Computed values

Task: estimate the DD-r2SCANH result for C2Cl4N3P in Cmcm (-1% uniaxial strain along [001]).
Answer: calculated band gap 6.90 eV

Task: estimate the LDA result for Ge2Te in Cmcm.
Answer: calculated band gap 0.00 eV

Task: estimate the PBEsol result for BaCuO2 in Cmmm (+1.6% uniaxial strain along [010], other dimensions held).
Answer: calculated band gap 0.00 eV

Q: What does HSE06 give for Ti2Rh2GaAl in P-6m2?
A: The calculated band gap is 0.00 eV.

Task: estimate the HSE06 result for Ba2MgSeO6 in Fm-3m (+1.2% biaxial strain in the (001) plane).
Answer: calculated band gap 2.50 eV

Task: estimate the SG4 result for CoCu3Al6 in P3m1 (-0.5% uniaxial strain along [1-100]).
Answer: calculated band gap 0.00 eV

Task: estimate the PBEsol result for La2S2HF in P-6m2.
Answer: calculated band gap 1.79 eV

Q: What does PBEsol give for TaC in P-62m (-3% biaxial strain in the (10-10) plane)?
A: The calculated band gap is 0.00 eV.